Computed values

compound  symmetry  system  functional  remark  result
rankinite (tricalcium disilicate)  -  magnesium in an interstitial position  r2SCAN, against HSE06's band edges  -  donor level below the CBM 1.03 eV
In4AsP3  P-43m  beryllium in an interstitial position  a hydrogen-like model (on r2SCAN+rVV10's band mass)  a hydrogen-like estimate  donor level below the CBM 0.01 eV; deepest defect level measured from the nearest band edge 0.03 eV
MgZnSn2As4  I-4  interstitial Ni  r2SCAN+rVV10, against HSE06's band edges  -  donor level below the CBM 0.66 eV; deepest defect level measured from the nearest band edge 0.31 eV
magnesium cadmium sulfide (Mg3CdS4)  P-43m  arsenic substituting for sulfur  r2SCAN, against HSE06's band edges  -  donor level below the CBM 2.72 eV; E_A − E_V 1.89 eV; deepest defect level measured from the nearest band edge 1.88 eV; defect PL peak position 1.40 eV; classical barrier for nonradiative carrier capture 0.99 eV
yttrium scandium nitride (YSc2N3)  P-3m1  sulfur in an interstitial position  r2SCAN, against HSE06's band edges  -  donor level below the CBM 0.51 eV; deepest defect level measured from the nearest band edge 0.40 eV
Cd7ZnTe8  F-43m  interstitial Li  a hydrogen-like model (on r2SCAN+rVV10's band mass)  a hydrogen-like estimate  donor level below the CBM 0.01 eV; deepest defect level measured from the nearest band edge 0.01 eV
ZnCu2SiSe2S2  C2  tantalum substituting for copper  r2SCAN, against HSE06's band edges  -  donor level below the CBM 0.56 eV; E_A − E_V 1.69 eV; deepest defect level measured from the nearest band edge 0.93 eV; defect PL peak position 0.76 eV; classical barrier for nonradiative carrier capture 0.41 eV
GeSi7  P-43m  interstitial Cu  a hydrogen-like model (on r2SCAN's band mass)  a hydrogen-like estimate  donor level below the CBM 0.03 eV; deepest defect level measured from the nearest band edge 0.03 eV
calcium bismuth oxide (Ca2Bi2O5)  P-1  nitrogen in an interstitial position  r2SCAN, against HSE06's band edges  -  donor level below the CBM 2.03 eV; E_A − E_V 2.17 eV; deepest defect level measured from the nearest band edge 1.71 eV
magnesium mercury sulfide (MgHg4S5)  I-4m2  zinc in an interstitial position  a hydrogen-like model (on r2SCAN+rVV10's band mass)  a hydrogen-like estimate  donor level below the CBM 0.01 eV; deepest defect level measured from the nearest band edge 0.02 eV
bismuth molybdenum oxide (Bi14MoO24)  P1  antisite molybdenum on the bismuth sublattice  r2SCAN, against HSE06's band edges  -  donor level below the CBM 0.85 eV; E_A − E_V 3.22 eV; deepest defect level measured from the nearest band edge 1.38 eV
4H-SiC  P63mc  Nb on Si's site  r2SCAN, against HSE06's band edges  -  donor level below the CBM 0.91 eV; E_A − E_V 2.87 eV; deepest defect level measured from the nearest band edge 0.91 eV
lithium magnesium aluminum selenide (LiMgAlSe3)  Cm  hydrogen in an interstitial position  r2SCAN, against HSE06's band edges  -  donor level below the CBM 1.40 eV; deepest defect level measured from the nearest band edge 1.40 eV; E_A − E_V 1.70 eV; formation energy of interstitial H⁺ with the Fermi level at the valence band maximum 0.16 eV
coesite (SiO2)  C2/c  interstitial N  r2SCAN, against HSE06's band edges  -  donor level below the CBM 6.06 eV; E_A − E_V 4.80 eV; deepest defect level measured from the nearest band edge 2.90 eV
silver magnesium aluminum telluride (AgMg2AlTe4)  I-42m  cobalt substituting for aluminum  r2SCAN+rVV10, against HSE06's band edges  -  donor level below the CBM 2.49 eV; E_A − E_V 0.66 eV; deepest defect level measured from the nearest band edge 0.66 eV
SnCdAg2Te3S  Cm  copper in an interstitial position  a hydrogen-like model (on r2SCAN+rVV10's band mass)  a hydrogen-like estimate  donor level below the CBM 0.01 eV; deepest defect level measured from the nearest band edge 0.01 eV